First-principles data

Q: What does LDA give for tetragonal NbPt (#123)?
A: The formation enthalpy is -0.70 eV/atom.

Q: What does r²SCAN give for monoclinic YScAl₂N₄ (#10) ((001) plane strained biaxially by +3.6%, remaining dimensions unchanged)?
A: The mean nearest-neighbour (NN) spacing is 2.196 Å, the shortest center-to-vertex distance in the N coordination polyhedron is 2.134 Å and the first-shell N bond distance (max.) is 2.371 Å.

Task: estimate the r²SCAN result for tetragonal Ca₄PbO₅ (#87).
Answer: V/N 14.6 A^3/atom

Q: What does rVV10 give for Pd4Ni (Immm)?
A: The near-Fermi-level density of states (DOS, window half-width ≈ 0.2 eV) is 1.614 states/eV per atom, the spin polarization near the Fermi level is -60.74 % and the maximum spin magnetic moment on a single atom is 0.929 Bohr magnetons.

Q: What does PET-OMAD-S (machine-learned potential) give for trigonal ordered ZnSe₀.₁₂₅Te₀.₈₇₅ (#156) (-1% (101̄0) biaxial strain)?
A: The V/N is 27.0 A^3/atom.

Q: What does SG4 give for tetragonal CuGa₃P₂S₂ (#115)?
A: The bulk modulus B0 is 87 GPa.

Q: What does r²SCAN give for orthorhombic Sc₄Sb₃Se (#65)?
A: The lowest Γ-point phonon frequency excluding acoustic modes (imaginary reported as negative) is 75.85 1/cm.

Q: What does PBEsol give for rhombohedral InGaAl₂N₄ (#166) (+2% (0001) biaxial strain)?
A: The strain energy is 12.88 meV atom⁻¹ and the mean in-plane normal stress in the tension-positive convention is 10.44 GPa.